LiCu2Zn [Fm-3m]
functional: DFT (PBEsol)
remark: without LO-TO splitting
highest phonon wavenumber at q = 0 (without LO–TO splitting): 431 cm-1

RhPtAl2 [P4/mmm, No. 123]
functional: PET-OMat-S (machine-learned potential)
remark: without LO-TO splitting
highest phonon wavenumber at q = 0 (without LO–TO splitting): 379 cm-1